{"compound": "MnAlBSnO6", "space_group": "R3", "system": "on the lattice of HgAlBSnO6", "method": "GGA-PBEsol", "remark": "doubtful: a control may not isolate what it is meant to, or may not be quite as described", "mean electron effective mass [m_e]": 0.36}
{"compound": "As1 Br1 Se1", "space_group": "#186", "method": "PBEsol+D3", "mean electron effective mass [m_e]": 0.44}
{"compound": "Sr2NiPtO6", "space_group": "P-3m1", "method": "mBEEF", "mean electron effective mass [m_e]": 1.42}
{"compound": "C14H10Ga2Cl4O4", "space_group": "#2", "method": "DFT-LDA", "remark": "doubtful", "mean electron effective mass [m_e]": 5.87}
{"compound": "Al5 P1 Sb4", "space_group": "#82", "system": "1.5 GPa", "method": "r2SCAN meta-GGA", "remark": "doubtful", "mean electron effective mass [m_e]": 0.33}
{"compound": "Ag2 Cl6 Na1 Sc1", "space_group": "#146", "method": "optPBE-vdW", "remark": "doubtful", "mean electron effective mass [m_e]": 2.37}
{"compound": "alpha-aluminum fluoride", "space_group": "#167", "method": "GGA-PBEsol", "mean electron effective mass [m_e]": 0.55}
{"compound": "Ag3TlZrS4", "space_group": "P-43m", "system": "+0.5% biaxial strain in the (001) plane", "method": "HSE06 hybrid DFT", "remark": "doubtful", "mean electron effective mass [m_e]": 0.64}
{"compound": "Hf1 O3", "space_group": "#63", "system": "+0.5% biaxial strain parallel to (010)", "method": "r2SCAN+D3(BJ)", "mean electron effective mass [m_e]": 0.97}
{"compound": "Bi1 C3 Lu1 N6", "space_group": "#146", "system": "-2% biaxial strain parallel to (0001)", "method": "r2SCAN meta-GGA", "mean electron effective mass [m_e]": 1.06}
{"compound": "orthorhombic Bi2Se3", "space_group": "Pnma", "method": "GGA-PBEsol", "mean electron effective mass [m_e]": 0.19, "measured": "Bi2Se3 (R-3m): electron mass 0.16 m_e (density-of-states, from transport, extrapolated to band edge)"}
{"compound": "Be4HgTe5", "space_group": "I-4m2", "method": "HSE06 hybrid DFT", "mean electron effective mass [m_e]": 0.67}